DFT results

Ni<sub>7</sub>GeAs<sub>2</sub> (Pnma) by r2SCAN => enthalpy of formation -0.13 eV per atom
MgAg<sub>2</sub>Cd (Fm-3m) by r2SCAN => enthalpy of formation -0.15 eV per atom
triclinic Ag2CuSbO4 (P1, #1) by r2SCAN => enthalpy of formation -0.67 eV per atom
1T'-TaTe2 (C2/m) by vdW-DF-cx => enthalpy of formation -0.36 eV per atom
(NO2)8Mo(AsF6)7F6 (P-1) by r2SCAN+rVV10 => enthalpy of formation -1.72 eV per atom
tetragonal Li3URh4 (P4/mmm, #123) by r2SCAN => enthalpy of formation -0.42 eV per atom
Ca<sub>3</sub>Ir(CN)<sub>3</sub> (P6<sub>3</sub>/m) by r2SCAN => enthalpy of formation -0.76 eV per atom
La<sub>3</sub>Pd<sub>4</sub>Ga<sub>7</sub> (C2/m) by r2SCAN => enthalpy of formation -0.79 eV per atom
Zr6CO2 (P-31m) by r2SCAN+rVV10 => enthalpy of formation -1.55 eV per atom
SrSmAlO<sub>4</sub> (Cmcm) by r2SCAN => enthalpy of formation -3.44 eV per atom
Hf<sub>2</sub>NbGe<sub>2</sub> (P4/mbm) by r2SCAN => enthalpy of formation -0.75 eV per atom
Zr<sub>3</sub>PbC (Cmcm) by r2SCAN => enthalpy of formation -0.68 eV per atom
LaGaSe<sub>2</sub> (R-3m) by r2SCAN+rVV10 => enthalpy of formation -1.43 eV per atom
CaCu<sub>3</sub>Ni<sub>4</sub>V<sub>16</sub>O<sub>48</sub> (C2) by HSE06 => enthalpy of formation -2.20 eV per atom
AlGeTe (R-3m) by vdW-DF-cx => enthalpy of formation -0.25 eV per atom
CrAs (chromium monoarsenide) (P6<sub>3</sub>/mmc) by r2SCAN+rVV10 => enthalpy of formation -0.42 eV per atom
MgNiSiO<sub>4</sub> (Imma) by r2SCAN+U => enthalpy of formation -2.59 eV per atom
BaB<sub>2</sub>Se<sub>6</sub> (Cmce) by r2SCAN => enthalpy of formation -0.70 eV per atom
olivine-type CaYGaO<sub>4</sub> (Pnma) by HSE06 => enthalpy of formation -2.95 eV per atom
CoP2 (P21/c), no spin by r2SCAN => enthalpy of formation -0.52 eV per atom
Mg<sub>24</sub>Ni<sub>7</sub>CoO<sub>32</sub> (Pm-3m) by r2SCAN+U => enthalpy of formation -2.61 eV per atom
Mg<sub>24</sub>InAl<sub>15</sub>N<sub>32</sub> (P1) by r2SCANh => enthalpy of formation -1.09 eV per atom
Zr<sub>2</sub>Ti<sub>2</sub>C<sub>3</sub> (C2/m) by r2SCAN => enthalpy of formation -0.93 eV per atom
Ta<sub>32</sub>Ge<sub>32</sub>C (R3), NM calculation by r2SCAN => enthalpy of formation -0.28 eV per atom